First-principles data

r2SCANh predicts that AsB4Ga2In2P7 [P1, No. 1] (remark: doubtful: it includes the strain energy of another functional's geometry) has a ΔH_mix relative to InGaB2As4 (Cm) and InGaB2P4 (Cm) of -7.057 meV atom⁻¹.